Crystal & Symmetry & Case & Method & Result \\
\hline
NaBaP3O9·3H2O & P-1 & - & r²SCAN0 & enthalpy of formation -2.04 eV atom⁻¹ \\
Sr$_8$Bi$_4$O$_{17}$ & Cm & (010) facet & r2SCAN & E$_{vac}$ − E$_{VBM}$ 3.28 eV \\
LuCo$_2$ & Fd$\bar{3}$m & - & LDA & density 12.29 g/cc; energy relative to competing phases -65 meV atom⁻¹; D(E$_F$) 0.93 per eV per atom \\
Mg$_2$RuH$_6$ & Fm$\bar{3}$m & - & the RPA on a reaction (on r²SCAN's orbitals) & RPA H$_2$ release energy 0.73 eV per molecule \\